Simulation summary

Compound	Symmetry	System	Method	Result
Lu3Mg2GaTi2O12	I41/acd	-	hybrid DFT (HSE06)	computed E_gap 5.0 eV
BaSn3	P63/mmc	-	DFT (r2SCAN)	bulk modulus 33 GPa
GeSiB2As4O13	P21	(101) surface	DFT (r2SCAN)	γ_surf 1.0 J/m2
VMo3O11F	P1, #1	-	r²SCAN+U	bulk modulus 37 GPa